Computed values

AlNi (Pm-3m, #221), hydrogen at an interstitial site (H_i) / r2SCAN (remark: not checked against measurements) / formation energy relative to that of H's most stable site (extreme Ni-rich limit, where a native defect costs no energy) 0.00 eV / formation energy relative to that of H's most stable site (extreme Al-rich limit, where a native defect costs no energy) 0.37 eV / formation energy relative to that of H's most stable site (chemical potentials midway between their two extremes) 0.00 eV
a free-standing (111) film of 6 cation layers cut from polar orthorhombic (Pca21) Hf0.5Zr0.5O2, polar axis c, Hf and Zr in alternate planes, with 1 × (OH⁻ added on the positive face and H⁺ added on the negative face) per 45 Å² cell / r2SCAN+rVV10 (remark: not checked against measurements) / mean bond length of O bound to 2 cations (at the polarization's positive face) 2.02 Å / mean Bader charge of O bound to 2 cations (at the polarization's positive face) -1.28 e / mean bond length of O bound to 3 cations (at the polarization's positive face) 2.18 Å / mean Bader charge of O bound to 3 cations (at the polarization's positive face) -1.33 e / mean bond length of O bound to 4 cations (at the polarization's positive face) 2.19 Å / mean Bader charge of O bound to 4 cations (at the polarization's positive face) -1.35 e
monoclinic (P21/c) HfO2 with Ce on 12.5% of the cation sites, stress-free, one quasi-random Hf28Ce4O64 cell / r2SCAN+rVV10 / mean static permittivity (at fixed strain) 19.1 / lowest principal static permittivity (at fixed strain) 16.2 / middle principal static permittivity (at fixed strain) 19.7 / highest principal static permittivity (at fixed strain) 21.5
the reaction Co(acac)3(g) + SiH3CH3(g) → CoSi(s) + 13/5 CH2CCHCCH(g) + 3 CO2(g) + 83/10 H2(g), acac: acetylacetonate / ωB97M-V with measured sublimation enthalpies and rev-vdW-DF2's formation energy of the solid (remark: this method missed its lab check) / reaction enthalpy at 298 K 11.11 eV
isolated slab with 6 metal-atom layers built from bulk antipolar Pbca ZrO2 in the (100) orientation, indexed on a 10.1 × 5.3 × 5.1 Å cell, at +3% biaxial strain, bare / HSE06 on r2SCAN+rVV10 geometries (remark: this method missed its lab check; it may have no barrier to the lower form; only metastable; the k-mesh can miss a band edge) / ionisation energy (from the bulk band edge, mean of both faces) 8.69 eV
gas-phase reaction NbBr5 + H2O → NbBr4(OH) + HBr / transition-state theory on PBE0-D3(BJ) (remark: not checked against measurements; the barrier from the reactants' complex may be much higher) / log10 of the rate per molecule in s⁻¹ under 100 Pa of the co-reactant (200 °C) 0.4 / log10 of the rate per molecule in s⁻¹ under 100 Pa of the co-reactant (300 °C) 0.8 / log10 of the rate per molecule in s⁻¹ under 100 Pa of the co-reactant (400 °C) 1.1
SiO2(101) (α-cristobalite, 4.9 single Si-OH/nm²), ordered monolayer of the silanetriol C6H8O3Si (O-H* + R-Si(OH)3 → O-Si(OH)2R* + H2O, R = phenyl), 4.9 molecules per nm², 2 per cell / rev-vdW-DF2 (remark: not checked against measurements; the silanes aren't cross-linked; includes a rearrangement of the surface) / reaction energy per molecule (from the uncoated surface and the gas, negative if favourable) -0.84 eV / reaction energy per area (from the uncoated surface and the gas, negative if favourable) -4.1 eV/nm²
the reaction cyclo[CH(O)CHCH2CH2CHCH]* + O* → cyclo[CH(O)CHCH2CHCHCH]* + OH* on Ir(111) / rev-vdW-DF2 (remark: this method missed its lab check; a lower path, on which other bonds change too, may exist) / activation barrier from the separately adsorbed reactants 1.22 eV
the aqueous conversion of [Ga(C6H4O2)(OH)(H2O)3] (octahedral, singlet, ligand bound by 2 phenolic O) to [Ga(C6H4O2)(OH)(H2O)2] (trigonal bipyramidal, singlet, ligand bound by 2 phenolic O), balanced by liquid water; ligand, in any protonation state: catecholate / PBE0-D3(BJ)/SMD//B3LYP-D4 with no outer waters (remark: not checked against measurements) / standard Gibbs energy change at 25 °C -3.4 kJ/mol
a-GaZnO (Ga:Zn = 1:5), O atom (bonded to 4 Zn; 3.51 Å from the defect) at interstitial H (charge -1; as a hydroxyl; nearest metals Zn at 2.4 Å, Zn at 2.4 Å, Zn at 2.4 Å, Ga at 2.9 Å and Zn at 2.9 Å) / HSE06 on r2SCAN geometries (remark: such values missed their lab check; a learned potential made the glass; metals trap two of the electrons, and in HSE06 such forms are almost never as stable as charge +1) / quadrupole coupling C_Q of ¹⁷O -0.92 MHz
bare (110) face of molybdenum, reaction [C6H17N2Si]* + Mo(cht)(CO)3 → [C6H17N2Si]Mo(cht)(CO)2* + CO (Mo(cht)(CO)3 = tricarbonyl(cycloheptatriene)molybdenum) at a full inhibitor layer of bis(dimethylamino)dimethylsilane (bound by SiMe2(NMe2)2 → SiC6H17N2* + ½ H2; 2.0 per nm²), 1.54 nm² cell / optB88-vdW//r2SCAN+rVV10 (remark: not checked against measurements; an unconfirmed saddle) / transition-state energy (relative to the separated reactants) 0.95 eV / activation barrier (from the adsorbed state) 1.79 eV
reaction Ti(N(CH3)2)3(Cp)* + H* → Ti(N(CH3)2)2(Cp)* + HN(CH3)2* on Al-terminated Al3Ti(110) / optB88-vdW//rev-vdW-DF2 (remark: this method puts whole depositions too far uphill) / reaction energy (each species adsorbed separately) -1.27 eV